gas-phase DEA pathway from BF(OH) to the fragment anion OH⁻ and its neutral counterpart BF | PBE0-D3(BJ)//ωB97X-D3(BJ) (remark: not checked against measurements) | 0 K thermochemical limit for the reaction: 2.66 eV
e + Ru(CO)(N2) → CO + Ru(N2)+ + 2e (dissociative ionization, gas phase) | ωB97M-V//ωB97X-D3(BJ) (remark: not checked against measurements) | 0 K thermochemical limit for the reaction: 8.89 eV
gas-phase dissociative ionization e⁻ + GaMeCl → GaMe⁺ + Cl + 2 e⁻ | ωB97M-V//ωB97X-D3(BJ) (remark: not checked against measurements) | 0 K thermochemical limit for the reaction: 10.70 eV
the gas-phase dissociative electron attachment e⁻ + CHF2CF2CH2F → CH2FCF2 + CHF2⁻, parent molecule: 1,1,2,2,3-pentafluoropropane | ωB97M-V//ωB97X-D3(BJ) (remark: not checked against measurements) | 0 K thermochemical limit for the reaction: 3.23 eV
gas-phase ion-pair formation e⁻ + P(iPr)Cl2 → P(iPr)Cl⁺ + Cl⁻ + e⁻ | r2SCAN-D4//ωB97X-D3(BJ) (remark: not checked against measurements) | 0 K thermochemical limit for the reaction: 7.77 eV
gas-phase DEA pathway from Sc(OH)3 to the fragment anion OH⁻ and its neutral counterpart Sc(OH)2 | CCSD(T)//ωB97X-D3(BJ) (remark: not checked against measurements) | 0 K thermochemical limit for the reaction: 3.78 eV
gas-phase ion-pair formation e⁻ + AlMe(hfac) → Al(hfac)⁻ + CH3⁺ + e⁻, hfac: hexafluoroacetylacetonato | PBE0-D3(BJ)//ωB97X-D3(BJ) (remark: not checked against measurements) | 0 K thermochemical limit for the reaction: 10.73 eV
the gas-phase ion-pair formation e⁻ + SnF(dmamp) → SnF⁻ + dmamp⁺ (rearranged) + e⁻, dmamp: 1-dimethylamino-2-methyl-2-propoxo | PBE0-D3(BJ)//ωB97X-D3(BJ) (remark: not checked against measurements) | 0 K thermochemical limit for the reaction: 7.78 eV